Computed values

Calculations on ZrIrAuAl [F$\bar{4}$3m, No. 216] with HSE12s yield a density of states within about 0.2 eV of the Fermi level of 0.465 states/eV per atom and a mean Fermi velocity of 5.769 10⁵ m/s.
With WC, we obtain for TiTaCoAl$_{5}$ [P4/mmm, No. 123] (remark: not the ground state) a density of states within about 0.2 eV of the Fermi level of 0.792 states/eV per atom, a spin polarisation near the Fermi level of -10.34 % and a largest spin moment on one atom of 1.316 μB.
With r2SCAN meta-GGA, we obtain for Ti$_{2}$Ru$_{4}$AgAl$_{3}$ [P4mm, No. 99] a density of states within about 0.2 eV of the Fermi level of 0.378 states/eV per atom.
With WC, we obtain for HfCoGa5 [P4/mmm] a density of states within about 0.2 eV of the Fermi level of 0.360 states/eV per atom.
Calculations on Zr$_{3}$Hf$_{2}$AlC$_{2}$ [P3m1, No. 156] (at the lattice parameters of Zr$_{3}$Ta$_{2}$AlC$_{2}$) with HSE03+SOC yield a density of states within about 0.2 eV of the Fermi level of 0.314 states/eV per atom.
Calculations on FePd [I4$_{1}$/amd, No. 141] with OFR2 yield a density of states within about 0.2 eV of the Fermi level of 0.927 states/eV per atom, a mean Fermi velocity of 3.072 10⁵ m/s, a spin polarisation near the Fermi level of -71.34 % and a largest spin moment on one atom of 2.989 μB. In the lab, FePd (CuAu type, P4/mmm) shows an ordered moment of 2.9 μB (for Fe, ordered state).
With DFT-LDA, we obtain for Rh$_{2}$CuInB [P4/mmm, No. 123] a density of states within about 0.2 eV of the Fermi level of 0.264 states/eV per atom.
Calculations on TaZr$_{2}$ [Cmmm, No. 65] with v2-sregTM yield a density of states within about 0.2 eV of the Fermi level of 1.798 states/eV per atom.
With OFR2, we obtain for InBNAs [R3m, No. 160] (+4.5% shear, axes [1$\bar{1}$00] and [0001]) a density of states within about 0.2 eV of the Fermi level of 0.035 states/eV per atom, an energy relative to the unstrained cell of 4.143 meV/atom and a shear stress of 1.923 GPa.
Calculations on ThCr2Si2-type SrCo2Si2 [I4/mmm] with r2SCAN+rVV10 yield a density of states within about 0.2 eV of the Fermi level of 0.342 states/eV per atom.
Calculations on AgAuSn [I4mm] with HSE06 hybrid DFT yield a density of states within about 0.2 eV of the Fermi level of 0.252 states/eV per atom and a mean Fermi velocity of 11.81 10⁵ m/s.
Calculations on PtPd$_{2}$ [Cmcm, No. 63] with r2SCAN meta-GGA yield a density of states within about 0.2 eV of the Fermi level of 1.836 states/eV per atom.
Calculations on BaLaZn2Ge2 [P-3m1] (on the lattice of BaLaZn2Si2) with rMS-RPBEl yield a density of states within about 0.2 eV of the Fermi level of 0.512 states/eV per atom.
With LDA+SOC, we obtain for Ru5Al [P-62m] (on the lattice of Cu5Al) a density of states within about 0.2 eV of the Fermi level of 1.075 states/eV per atom.
With r2SCAN meta-GGA, we obtain for CaVPt2Sn [I-4m2] a density of states within about 0.2 eV of the Fermi level of 0.655 states/eV per atom.
With HSE06 hybrid DFT, we obtain for Rb$_{2}$InBi [Cmcm, No. 63] (at the lattice parameters of Rb$_{2}$AuBi) a density of states within about 0.2 eV of the Fermi level of 0.810 states/eV per atom.
With DFT-LDA, we obtain for EuGe2-type CaSi$_{2}$ a density of states within about 0.2 eV of the Fermi level of 0.203 states/eV per atom and a mean Fermi velocity of 6.444 10⁵ m/s.
With GGA-PBEsol, we obtain for Lu3InS [Pm-3m] (on the lattice of Sc3InS) a density of states within about 0.2 eV of the Fermi level of 0.363 states/eV per atom, a Drude plasma energy (mean over directions) of 3.671 eV and a resistivity times mean free path, ρλ (mean over directions) of 20.53 10⁻¹⁶ Ω m².
Calculations on Ti$_{2}$PtS$_{4}$Se$_{2}$ [P3m1, No. 156] with rSCAN yield a density of states within about 0.2 eV of the Fermi level of 0.136 states/eV per atom.
Calculations on ZrInSeS [R3m, No. 160] with r2SCAN meta-GGA yield a density of states within about 0.2 eV of the Fermi level of 0.471 states/eV per atom, a mean Fermi velocity of 4.609 10⁵ m/s, a Drude plasma energy (mean over directions) of 3.503 eV, a Drude plasma energy (in the basal plane) of 4.099 eV, a Drude plasma energy (along c) of 1.791 eV and a resistivity times mean free path, ρλ (mean over directions) of 19.97 10⁻¹⁶ Ω m².
With GGA-PBEsol, we obtain for Cu2HgPbS4 [I-42m] (+2% biaxial strain in the (001) plane, other dimensions held) a density of states within about 0.2 eV of the Fermi level of 0.337 states/eV per atom, an energy relative to the unstrained cell of 7.533 meV/atom and a mean in-plane stress, positive in tension of 2.631 GPa.
Calculations on SnPtS2Te2 [P3m1] with r2SCAN+rVV10 (remark: doubtful: it relaxed to a cell whose proportions differ from the given one's by over 8%) yield a density of states within about 0.2 eV of the Fermi level of 0.233 states/eV per atom.
With DFT-LDA, we obtain for LuZr$_{3}$In$_{2}$ [P$\bar{3}$m1, No. 164] a density of states within about 0.2 eV of the Fermi level of 0.982 states/eV per atom.
Calculations on Ti$_{3}$Ga [Pm$\bar{3}$m, No. 221] with HISS yield a density of states within about 0.2 eV of the Fermi level of 0.645 states/eV per atom.